Computed values

Q: What does RPBE//rev-vdW-DF2 give for a layer of H adatoms on the Ni-terminated (100) face of delta-phase Ni$_2$Si (axes b < a < c) (simulation cell of 1.05 nm² in the surface plane) (remark: not checked against measurements; at best metastable in rev-vdW-DF2)?
A: The E$_f$ per adsorbate at 15.3 nm⁻² (average, referenced to H$_2$(g)) is 0.01 eV.

Task: estimate the optB88-vdW//rev-vdW-DF2 result for the elementary step Al(CH$_3$)$_3$* → Al(CH$_3$)$_2$* + CH$_3$* over the Al/Ni termination of NiAl(110) after deposition of 12.8 Al atoms per nm² (simulation cell of 0.94 nm² in the surface plane) (remark: the same calculation in rev-vdW-DF2 missed its lab check on clean surfaces' barriers; an adsorbed state may be short-lived; the surface itself rearranges; no saddle, as the path falls straight to the products; a reactant or product has no intact minimum).
Answer: E$_{max}$(proposed path) − E(separately adsorbed products) 0.11 eV